We ran r2SCAN+rVV10//rev-vdW-DF2 on NO adsorbed on Ru(10-11) (remark: the same calculation in rev-vdW-DF2 missed its lab check on binding energies) and found that its harmonic free energy of adsorption at 10 Pa (200 °C) is -1.91 eV, its harmonic free energy of adsorption at 10 Pa (300 °C) is -1.65 eV and its harmonic free energy of adsorption at 10 Pa (400 °C) is -1.39 eV.
We ran r2SCAN+rVV10//rev-vdW-DF2 on CO on the (111) surface of molybdenum (remark: the same calculation in rev-vdW-DF2 missed its lab check on binding energies) and found that its harmonic free energy of adsorption at 10 Pa (200 °C) is -1.01 eV, its harmonic free energy of adsorption at 10 Pa (300 °C) is -0.77 eV and its harmonic free energy of adsorption at 10 Pa (400 °C) is -0.53 eV.